DFT results

With r2SCAN, we obtain for TaSi2AsP3 [Pnma, #62] a heat of formation of -0.3 eV/atom. With r2SCAN+rVV10, we obtain for Pr2ZrS5 [Pnma, #62] (remark: 4f levels left out) a computed bandgap energy of 1.3 eV. With r2SCAN+U, we obtain for NiV2O6 [P2/m, #10] a computed bandgap energy of 2.2 eV. With r2SCAN, we obtain for BaC2O2N2 [R-3c] a volume of 14 Å³/atom. Calculations on TlAl15Sn8O32 [P1, #1] with r2SCANh yield a net spin moment of 0.0 μB per atom. With r2SCAN, we obtain for Ra2BaLaPd4 [P21/m, #11] a heat of formation of -0.6 eV/atom. With r2SCAN, we obtain for the (102) surface of ZnBeScAlO5 [Pc] a surface energy γ of 1.4 J m-2. With r2SCAN+rVV10, we obtain for the (10-10) surface of KBe6I13 [R-3] a surface energy γ of 0.2 J m-2. With r2SCAN, we obtain for YCu3Au2 [R3m, #160] a net spin moment of 0.0 μB per atom. Calculations on Nb2CuZn2Al [Cmcm, #63] with r2SCAN yield a mass density of 7.71 g/cm³, an energy relative to competing phases of 7 meV per atom, an E_coh of 4.18 eV/atom and a density of states at the Fermi level of 0.32 per eV per atom. Calculations on the (210) surface plane of BaAuSi [P213, #198] with r2SCAN yield a surface energy γ of 0.7 J m-2. With G0W0 from r2SCAN, we obtain for CaO [P63/mmc, #194] a computed direct bandgap Eg,dir (G0W0 with SOC) of 7.02 eV and a computed Eg,dir − Eg (G0W0+SOC) of 0.43 eV. With r2SCAN, we obtain for ScPt5Te2 [I4/mmm, #139] a heat of formation of -0.5 eV/atom. With r2SCAN, we obtain for Sr9Ru16O48(O2)2 [P-1] a net spin moment of 0.0 μB per atom. With r2SCAN, against HSE06's band edges, we obtain for aluminum substituting for silicon in olivine-type Ca2SiS4 an acceptor transition level relative to the valence band maximum of 0.95 eV, a deepest defect level measured from the nearest band edge of 0.95 eV, an acceptor-related emission peak energy of 2.42 eV and a classical carrier capture barrier ΔEb of 1.65 eV. Calculations on TiO(SO4) [P4/n, #85] with r2SCAN+U yield a shear modulus of 56 GPa and an elastic modulus of 130 GPa.